Calculated properties

When CuNiLaSi2 [P4/nmm] is calculated with OFR2, the density of states within about 0.4 eV of the Fermi level is 0.411 states/eV per atom.

When InAlAg2La [I4mm] (1 + 1 superlattice) is calculated with HSE06 hybrid DFT, the computed band gap is 0.00 eV.

We ran N12 on Y5P [R-3m] (remark: doubtful: it includes the strain energy of another functional's geometry) and found that its formation energy is -0.45 eV per atom.

When CeIrSi [I41md] is calculated with optB86b-vdW (remark: doubtful: it includes the strain energy of another functional's geometry), the formation energy is -0.90 eV per atom.

We ran DFT-LDA on Ir2SnGe [Pmma] (1 + 1 superlattice) and found that its density of states within about 0.4 eV of the Fermi level is 0.402 states/eV per atom.

When NbP2 [C2/m] is calculated with GGA-PBEsol, the volume is 15.6 Å³ per atom.

We ran r2SCAN meta-GGA on GeScBiS2Te2 [Imm2] (1 + 1 superlattice) and found that its density is 5.394 g/cm³, its mean distance to the nearest neighbour is 2.588 Å, its lattice constant a is 5.597 Å, its lattice constant b is 6.021 Å, its lattice constant c is 11.80 Å and its mean distance from Sc to its 6 nearest neighbours is 2.857 Å.

We ran r2SCAN meta-GGA on Zr6Si2BC [C2/m] (1 + 1 superlattice) and found that its volume is 17.7 Å³ per atom.

When SnPd3 [Pmmn] is calculated with mBEEF (remark: doubtful: it includes the strain energy of another functional's geometry), the formation energy is -0.54 eV per atom.

When NiCo [P4/nmm] (2 + 2 superlattice) is calculated with DFT-LDA, the density of states within about 0.4 eV of the Fermi level is 1.278 states/eV per atom, the spin polarisation near the Fermi level is -43.57 % and the largest spin moment on one atom is 1.516 μB. Experiment gives NiCo (Fm-3m) an ordered moment of 1.8 μB (for Co, neutron diffraction).

We ran GGA-PBEsol on HfZr2GeO8 [P-1] (2 + 2 superlattice) and found that its median energy of the optical transitions is 8.347 eV.

We ran revTPSS on YSeS [Pmmm] (1 + 1 superlattice) and found that its onset of strong absorption (10 per μm) is 2.794 eV, its reflectance at 589 nm is 26.87 %, its refractive index at 589 nm is 3.127, its extinction coefficient at 589 nm is 0.266, its refractive index at 193 nm is 1.996 and its extinction coefficient at 193 nm is 1.973.